Compound & Symmetry & Case & Method & Remark & Surface energy [J/m^2] \\
\hline
(20$\bar{2}$1) trigonal Mg$_{2}$SrAs$_{2}$ surface & #164 & - & r²SCAN+rVV10 & - & 0.9 \\
(101) tetragonal lithium lutetium fluoride surface & #88 & - & r2SCAN & - & 0.7 \\
(105) tetragonal Os$_{2}$ThSi$_{2}$ surface & #139 & - & r²SCAN+rVV10 & - & 2.3 \\
(102) orthorhombic BiPd$_{2}$Ba surface & #62 & - & r2SCAN & - & 0.7 \\
(10$\bar{1}$4) rhombohedral InScS$_{3}$ surface & #160 & - & r²SCAN+rVV10 & - & 0.8 \\
(10$\bar{1}$4) rhombohedral Y$_{2}$NaF$_{7}$ surface & #166 & - & r2SCAN & - & 0.5 \\
spinel Sn3N4 & Fd-3m & (211) surface & r2SCAN & - & 1.8 \\
($\bar{2}$11) triclinic Ni$_{3}$Fe$_{4}$ surface & #2 & - & r2SCAN & - & 2.3 \\
(011) triclinic Hf$_{7}$CeO$_{16}$ surface & #1 & - & r2SCAN & - & 1.3 \\
(10$\bar{1}$) monoclinic MgAg$_{2}$GeO$_{4}$ surface & #7 & - & r2SCAN & may be polar & 0.9 \\
(10$\bar{2}$) monoclinic ferric arsenate surface & - & - & r²SCAN+U & - & 0.8 \\
(102) tetragonal Be$_{2}$TeSe surface & #122 & - & r²SCAN+rVV10 & - & 0.6 \\
Ti6C2N & P42/mnm & (110) surface & r2SCAN & - & 2.6 \\
Li2Si2O5 & Ccc2 & (010) surface & r2SCAN & - & 0.5 \\
(10$\bar{1}$0) hexagonal cesium auride oxide surface & #194 & - & r2SCAN & - & 0.1 \\
BeCN2 & I-4m2 & (112) surface & r2SCAN & - & 0.6 \\